DFT results

Formula, System, Method, Remark, Result
oxygen-vacancy–nitrogen complex near the amorphous HfO2/amorphous SiO2 interface (model no. 2), 1.0 Å from interface 1 on the amorphous HfO2 side, hybrid DFT (HSE06), one site in one model; this method missed its lab check, "isotropic N-14 hyperfine coupling constant of the atom with the largest spin density, charge state +4 41.4 MHz"
MoI4 adsorbate on a tetragonal MoSi2(112) slab with Si termination and a pre-existing Si adlayer of 16.9 atoms/nm², A = 1.24 nm², rev-vdW-DF2, the surface itself rearranges; the layer rearranges into a lower form than its reference; the layer has a lower arrangement that the search missed, net charge of the adsorbed species by Bader analysis -0.74 e; change in surface work function after adsorption 0.43 eV; highest harmonic wavenumber of the adsorbate 208 cm^-1